First-principles data

orthorhombic HfMoTiN3 in Imm2, with the lattice vectors of HfZrTiN3 | DFT (PBE) | mean distance to the nearest neighbour: 2.192 Å | mean distance from the Mo site to its 6 nearest neighbours: 2.273 Å